Calculations on Mg3WN3 in Cmcm with r²SCAN yield a C_abs/V of a small sphere in water (400–700 nm) of 13 μm²/μm³ and a C_abs/V of a small sphere in water (700–1350 nm) of 7.7 μm²/μm³.

Calculations on the Mössbauer hyperfine parameters of 193Ir in Sr₂IrB₁₀ in Pbam, #55 with r²SCAN yield a chemical isomer shift of Ir relative to iridium metal of 0.95 mm/s.